First-principles data

gaseous Ga(dmap)2(Me) (from the crystal with space group P-1, 2 formula units per primitive cell) was studied in rev-vdW-DF2, where its magnitude of the molecular dipole equals 0.46 D, its lowest vibrational frequency in the harmonic approximation equals 33 cm^-1, its mean bond length ⟨d(Ga–O)⟩ equals 1.882 Å, its mean bond length ⟨d(Ga–C)⟩ equals 1.977 Å and its mean bond length ⟨d(Ga–N)⟩ equals 2.286 Å.
Within PBE0-D3(BJ), gaseous Zn(GeH3)Cl is found to have a dipole moment of the molecule, μ of 2.09 D, an E<sub>HOMO</sub> of -8.25 eV, a theoretical E<sub>LUMO</sub> − E<sub>HOMO</sub> of 7.20 eV, an E<sub>ZPE</sub> of 63.9 kJ/mol, a S°(298 K) of 321 J/(mol K) and a harmonic IR peak position of the most intense band of 785 cm^-1.
a single gas-phase pair of neutral Tc and Pt atoms (sign convention: + for a positive Pt end, state: lowest found) was studied in scalar-relativistic r²SCAN, where its dipole moment function μ(R) at R = 0.4 Å equals -5.59 D, its dipole moment function μ(R) at R = 0.45 Å equals -0.02 D, its dipole moment function μ(R) at R = 0.5 Å equals -2.52 D, its dipole moment function μ(R) at R = 0.6 Å equals -4.04 D, its dipole moment function μ(R) at R = 0.7 Å equals -2.10 D and its dipole moment function μ(R) at R = 0.8 Å equals -1.58 D.
a single gas-phase pair of neutral F and Rh atoms (sign convention: + for a positive Rh end, state: lowest found) was studied in scalar-relativistic r²SCAN, where its dipole moment function μ(R) at R = 0.2 Å equals -1.02 D, its dipole moment function μ(R) at R = 0.25 Å equals 1.85 D, its dipole moment function μ(R) at R = 0.3 Å equals 1.47 D, its dipole moment function μ(R) at R = 0.35 Å equals 1.49 D, its dipole moment function μ(R) at R = 0.4 Å equals 1.37 D and its dipole moment function μ(R) at R = 0.45 Å equals 0.86 D.
a single gas-phase pair of neutral W and Os atoms (sign convention: + for a positive Os end, state: lowest found) was studied in scalar-relativistic r²SCAN, where its dipole moment function μ(R) at R = 0.45 Å equals -0.73 D, its dipole moment function μ(R) at R = 0.5 Å equals -0.79 D, its dipole moment function μ(R) at R = 0.6 Å equals -0.82 D, its dipole moment function μ(R) at R = 0.7 Å equals 0.31 D, its dipole moment function μ(R) at R = 0.8 Å equals 0.34 D and its dipole moment function μ(R) at R = 0.9 Å equals -1.22 D.
gaseous SbH2(tBu) (name: (tert-butyl)dihydridoantimony) was studied in ωB97M-V without VV10//ωB97X-D3(BJ), where its permanent dipole moment (PDM) equals 0.95 D.
an isolated pair of neutral C and Pt atoms (lowest electronic state found, positive if the Pt end is positive) was studied in scalar-relativistic r²SCAN, where its dipole moment function μ(R) at R = 1.1 Å equals -1.00 D, its dipole moment function μ(R) at R = 1.2 Å equals -0.33 D, its dipole moment function μ(R) at R = 1.3 Å equals 0.21 D, its dipole moment function μ(R) at R = 1.4 Å equals 0.62 D and its dipole moment function μ(R) at R = 1.5 Å equals 0.91 D.
Within ωB97M-V without VV10//ωB97X-D3(BJ), gaseous ScH3 (name: scandium trihydride) is found to have a permanent dipole moment (PDM) of 0.03 D.